Simulation summary

At the DFT (r2SCAN) level, La5ZnPb3 [P63/mcm] shows a formation enthalpy of -0.7 eV per atom.
At the r²SCAN+D3(BJ)-ATM+SOC level, AuTi6As2 [P-62m] (remark: doubtful: it includes the strain energy of another functional's geometry) shows a formation enthalpy of -0.7 eV per atom.
According to SevenNet-l3i5 (machine-learned potential), a sheet of VCl3 [P-31m] (1 layer) (remark: doubtful: it includes the strain energy of another functional's geometry) has a formation enthalpy of -1.3 eV per atom.
At the PET-OMAD-S (machine-learned potential) level, Sn2SrRbCsS4 [Cm] shows a formation enthalpy of -1.1 eV per atom.